Calculated properties

harmonic transition-state theory on RPBE//rev-vdW-DF2 gives the reaction Ru(Me-amd)2(CO)2* → Ru(Me-amd)(CO)2* + Me-amd* on Ru(0001) precovered with 3.8 NH per nm² (1.59 nm² cell, Me-amd: N,N'-dimethylacetamidinate) (remark: the barrier may be far too high, as the path may not begin at the reactant's lowest pose; DFT didn't follow the whole path; may be too fast, as any rise to the separated fragments isn't counted; the reactant is unbound in this method, so this means little) a log10 of the forward rate constant in s⁻¹ at 200 °C of 12.5, a log10 of the forward rate constant in s⁻¹ at 300 °C of 12.8 and a log10 of the forward rate constant in s⁻¹ at 400 °C of 13.0. harmonic transition-state theory on optB88-vdW//rev-vdW-DF2 gives CH3OH* to CH3* + OH* conversion on an acac-precovered Rh(211) surface (1.7 acac per nm²) (1.78 nm² cell, acac: acetylacetonate) (remark: the same calculation in rev-vdW-DF2 missed its lab check on clean surfaces' barriers) a log10 of the forward rate constant in s⁻¹ at 200 °C of -3.4, a log10 of the forward rate constant in s⁻¹ at 300 °C of -0.6, a log10 of the forward rate constant in s⁻¹ at 400 °C of 1.5, a common logarithm of the rate constant of the back reaction in s⁻¹ per site, at 300 °C and unit coverages of -6.6 and a log10 of the reactive sticking coefficient at 300 °C, neglecting site blocking by the layer of -8.0. harmonic transition-state theory on rev-vdW-DF2 gives the reaction Ir(CH2CHCHCH2)(Cp)* → Ir(Cp)* + CH2CHCHCH2* on Ir(211) precovered with 7.7 NH per nm² (1.82 nm² cell) (remark: this method missed its lab check on clean surfaces' barriers; the barrier may be too high, as the path starts above the reactants' lowest state; may be too fast, as any rise to the separated fragments isn't counted) a log10 of the forward rate constant in s⁻¹ at 200 °C of 9.7, a log10 of the forward rate constant in s⁻¹ at 300 °C of 10.2 and a log10 of the forward rate constant in s⁻¹ at 400 °C of 10.6. harmonic transition-state theory on r2SCAN+rVV10//rev-vdW-DF2 predicts that the reaction MoO(acac)2(OH)* → MoO2(acac)2* + H* on Mo(111) (acac: acetylacetonate) (remark: the same calculation in rev-vdW-DF2 missed its lab check on barriers; close to its periodic image, so may depend on the cell's size; the barrier may be far too high, as the path may not begin at the reactant's lowest pose) has a log10 of the forward rate constant in s⁻¹ at 200 °C of -6.4, a log10 of the forward rate constant in s⁻¹ at 300 °C of -3.0 and a log10 of the forward rate constant in s⁻¹ at 400 °C of -0.5.